First-principles data

| Crystal | Space group | Theory | Result |
|---|---|---|---|
| tetragonal KPb₄S₅ | I4/m, No. 87 | r2SCAN+rVV10 | signed spin polarisation of the current (majority +, minority −) 0.00 %; r.m.s. velocity on the Fermi surface 3.70 10⁵ m/s; smallest principal value of the plasma frequency tensor 1.83 eV; product of bulk resistivity and electron mean free path 34.2 10⁻¹⁶ Ω m²; resistivity–mean free path product along the most favorable axis 20.1 10⁻¹⁶ Ω m²; product of bulk resistivity and mean free path along the least favourable axis 52.8 10⁻¹⁶ Ω m² |
| (110) orthorhombic Ag₂HgSiSe₂S₂ surface | Pmn2₁, No. 31 | r2SCAN+rVV10 | γ_surf 0.29 J m⁻² |
| (101) orthorhombic DyAsTe surface | Pnma, No. 62 | r2SCAN+rVV10 | γ_surf 0.87 J m⁻² |
| cubic Zn₄B₆O₁₂Se | I-43m, No. 217 | hybrid DFT (HSE06) | four-phonon scattering rate normalized to the total rate for heat-carrying phonons at 300 K (BTE at the HSE06 level) 3.7 % |